{"formula": "N_O defect near the interface between amorphous Al2O3 and the amorphous InGa3Zn2O8 beneath it", "case": "5.2 Å deep in the a-Al2O3 layer measured from interface 1, bonded to 4 Al", "xc": "r²SCAN", "remark": "one site in one model; includes a wider rearrangement of the stack; not converged with the cell's size; the same calculation in HSE06 missed its lab check", "effective correlation energy U (charge +4) [eV]": 0.18, "effective correlation energy U (charge +3) [eV]": 0.33, "effective correlation energy U (charge +2) [eV]": 0.07, "effective correlation energy U (charge +1) [eV]": -0.01}
{"formula": "oxygen vacancy near the HfO2/GaAs(110) interface", "case": "2.0 Å into the amorphous HfO2 from interface 1, the upper (110) face of GaAs against HfO2, at a site bonded to 3 hafnium atoms", "xc": "HSE", "remark": "one site in one model; this method missed its lab check", "effective correlation energy U (charge 0) [eV]": 1.00, "effective correlation energy U (charge -1) [eV]": -0.68}